barium bismuth nitride Ba$_3$BiN$_2$ (Cmcm) by HSE06 hybrid DFT → calculated energy band gap 1.05 eV
palladium platinum germanide Pd$_2$PtGe (Fmmm) by HSE06 hybrid DFT → calculated energy band gap 0.00 eV
sodium chromium vanadium selenide NaCrVSe$_4$ (Pm) by r2SCAN meta-GGA → calculated energy band gap 0.07 eV
CrGeMoO$_6$ (P4$_2$nm) by HSE06 hybrid DFT → calculated energy band gap 2.20 eV
IrK$_2$H$_2$F$_8$ (P2$_1$/c) by HSE06 hybrid DFT → calculated energy band gap 2.44 eV
intermetallic LaCoZn (C2/m) by r2SCAN meta-GGA → calculated energy band gap 0.00 eV
LaGaSn (P3m1) by r2SCAN meta-GGA → calculated energy band gap 0.00 eV
calcium molybdenum oxide Ca$_3$Mo$_2$O$_7$ (Cc) by HSE06 hybrid DFT → calculated energy band gap 1.66 eV
intermetallic Ca$_2$Au$_3$Ga$_2$ (Cmcm) by r2SCAN meta-GGA → calculated energy band gap 0.00 eV
magnesium gold germanide Mg$_2$Au$_8$Ge (Immm) by HSE06 hybrid DFT → calculated energy band gap 0.00 eV
copper titanium vanadium selenide Cu$_6$TiVSe$_8$ (P$\bar{4}$m2) by r2SCAN meta-GGA → calculated energy band gap 0.00 eV
Bi2(SO4)(TeO3)2 (C2/c) by GW (G0W0@r2SCAN) → calculated energy band gap 5.54 eV